{"formula": "adsorbate-free Ru(0001) versus β-phase Si₃N₄(0001) with coverages of 6.0 OH nm⁻² and 6.0 NH nm⁻²", "case": "initial uptake of tricarbonyl(trimethylenemethane)ruthenium after the inhibitor acetic acid (100 Pa; a layer with a one-molecule gap in each cell wherever it stays), precursor pressure of 10 Pa", "xc": "transition-state theory on r2SCAN+rVV10 (no better than guessing on published processes)", "remark": "this method missed its lab check on sticking probabilities; first steps on ideal surfaces, not a film's selectivity; the limits are for a further step that takes 1 s or no time; the slab has a lower form; this approach missed its lab check on selectivity; uptake on Ru(0001) is rough; uptake on hydroxylated Si3N4 may be too low", "lower limit of log10(uptake rate on Ru(0001) / uptake rate on hydroxylated Si₃N₄) at 350 °C": -5.7, "upper limit of the base-10 logarithm of the rate of uptake on Ru(0001) relative to that on hydroxylated Si₃N₄ at 350 °C": -3.3}